DFT results

## Ga3Al2P4Sb in R3m, -1.5% biaxial strain in the (11-20) plane
GGA-PBEsol results
energy relative to the unstrained cell: 4.529 meV/atom
mean in-plane stress, positive in tension: -2.232 GPa